Calculated properties

## Na2PdPb in C2/m
DFT-r2SCAN results
unscreened free-electron (Drude) plasma energy: 2.98 eV
minimum unscreened plasma energy over polarizations: 2.42 eV
ħω of the lowest plasmon: 9.95 eV
LSPR quality factor −ε′/ε″ (λ = 633 nm): 0.23
percentage of solar radiation absorbed by an opaque slab: 48 %
visible light transmittance of a 10 nm film: 41 %

## Ti₄CrRh₃ in P4/mmm, #123
DFT-r2SCAN results
unscreened free-electron (Drude) plasma energy: 4.08 eV
minimum unscreened plasma energy over polarizations: 2.60 eV
ħω of the lowest plasmon: 10.30 eV
percentage of solar radiation absorbed by an opaque slab: 43 %
visible light transmittance of a 10 nm film: 23 %
hyperbolic bandwidth: 0.00 eV

## WMo₂ in Cmmm, #65
DFT-r2SCAN results
unscreened free-electron (Drude) plasma energy: 7.36 eV
minimum unscreened plasma energy over polarizations: 7.15 eV
ħω of the lowest plasmon: 15.44 eV
percentage of solar radiation absorbed by an opaque slab: 35 %
visible light transmittance of a 10 nm film: 15 %
hyperbolic bandwidth: 0.00 eV

## Cu₄AuSi in Imma, #74
DFT-r2SCAN results
unscreened free-electron (Drude) plasma energy: 6.95 eV
minimum unscreened plasma energy over polarizations: 5.89 eV
ħω of the lowest plasmon: 14.38 eV
LSPR quality factor −ε′/ε″ (λ = 633 nm): 1.4
percentage of solar radiation absorbed by an opaque slab: 23 %
visible light transmittance of a 10 nm film: 32 %

## CaIr₂GaP in P4/nmm, #129
DFT-r2SCAN results
unscreened free-electron (Drude) plasma energy: 4.35 eV
ħω of the lowest plasmon: 18.48 eV
percentage of solar radiation absorbed by an opaque slab: 44 %
visible light transmittance of a 10 nm film: 30 %
hyperbolic bandwidth: 0.00 eV
average interband ε₂ between 800 and 2500 nm: 30

## SrRh₂Si₂ in I4/mmm, #139
DFT-r2SCAN results
unscreened free-electron (Drude) plasma energy: 4.26 eV
minimum unscreened plasma energy over polarizations: 3.79 eV
ħω of the lowest plasmon: 14.90 eV
percentage of solar radiation absorbed by an opaque slab: 48 %
visible light transmittance of a 10 nm film: 35 %
hyperbolic bandwidth: 0.00 eV

## ScZr₂InC in P4/mmm, #123
DFT-r2SCAN results
unscreened free-electron (Drude) plasma energy: 3.58 eV
minimum unscreened plasma energy over polarizations: 3.48 eV
ħω of the lowest plasmon: 15.07 eV
percentage of solar radiation absorbed by an opaque slab: 53 %
visible light transmittance of a 10 nm film: 18 %
hyperbolic bandwidth: 0.00 eV

## Rh2GaAl in P4/mmm
DFT-r2SCAN results
unscreened free-electron (Drude) plasma energy: 4.93 eV
minimum unscreened plasma energy over polarizations: 4.62 eV
ħω of the lowest plasmon: 19.74 eV
percentage of solar radiation absorbed by an opaque slab: 49 %
visible light transmittance of a 10 nm film: 33 %
hyperbolic bandwidth: 0.00 eV

## ZrFeCoSn in F-43m, #216
DFT-r2SCAN results
unscreened free-electron (Drude) plasma energy: 3.42 eV
ħω of the lowest plasmon: 17.63 eV
percentage of solar radiation absorbed by an opaque slab: 50 %
visible light transmittance of a 10 nm film: 27 %
average interband ε₂ between 800 and 2500 nm: 24

## Fe₄Rh₅Cu in P4/mmm, #123
DFT-r2SCAN results
unscreened free-electron (Drude) plasma energy: 4.98 eV
minimum unscreened plasma energy over polarizations: 4.56 eV
percentage of solar radiation absorbed by an opaque slab: 40 %
visible light transmittance of a 10 nm film: 14 %
hyperbolic bandwidth: 0.00 eV
average interband ε₂ between 800 and 2500 nm: 27

## La2YIn in P4/mmm
DFT-r2SCAN results
unscreened free-electron (Drude) plasma energy: 3.18 eV
minimum unscreened plasma energy over polarizations: 3.05 eV
ħω of the lowest plasmon: 10.35 eV
LSPR quality factor −ε′/ε″ (λ = 633 nm): 0.49
percentage of solar radiation absorbed by an opaque slab: 37 %
visible light transmittance of a 10 nm film: 25 %

## La₃Mg₇Ir₄ in C2/m, #12
DFT-r2SCAN results
unscreened free-electron (Drude) plasma energy: 2.95 eV
minimum unscreened plasma energy over polarizations: 2.53 eV
ħω of the lowest plasmon: 12.86 eV
LSPR quality factor −ε′/ε″ (λ = 633 nm): 0.12
percentage of solar radiation absorbed by an opaque slab: 39 %
visible light transmittance of a 10 nm film: 23 %

## La₄AgAl in P2₁/m, #11
DFT-r2SCAN results
unscreened free-electron (Drude) plasma energy: 2.38 eV
minimum unscreened plasma energy over polarizations: 2.18 eV
ħω of the lowest plasmon: 11.18 eV
LSPR quality factor −ε′/ε″ (λ = 633 nm): 0.45
percentage of solar radiation absorbed by an opaque slab: 36 %
visible light transmittance of a 10 nm film: 24 %

## Co₂Ni₂Ir in C2/m, #12
DFT-r2SCAN results
unscreened free-electron (Drude) plasma energy: 5.12 eV
minimum unscreened plasma energy over polarizations: 4.93 eV
LSPR quality factor −ε′/ε″ (λ = 633 nm): 0.35
percentage of solar radiation absorbed by an opaque slab: 30 %
visible light transmittance of a 10 nm film: 16 %
hyperbolic bandwidth: 0.00 eV

## BaCa₂MgCu in P4/mmm, #123
DFT-r2SCAN results
unscreened free-electron (Drude) plasma energy: 2.81 eV
minimum unscreened plasma energy over polarizations: 2.72 eV
ħω of the lowest plasmon: 8.98 eV
LSPR quality factor −ε′/ε″ (λ = 633 nm): 0.68
percentage of solar radiation absorbed by an opaque slab: 41 %
visible light transmittance of a 10 nm film: 45 %

## Ba3Ga2Ge4 in C2/m
DFT-r2SCAN results
unscreened free-electron (Drude) plasma energy: 2.96 eV
minimum unscreened plasma energy over polarizations: 2.57 eV
ħω of the lowest plasmon: 11.29 eV
percentage of solar radiation absorbed by an opaque slab: 58 %
visible light transmittance of a 10 nm film: 31 %
hyperbolic bandwidth: 0.00 eV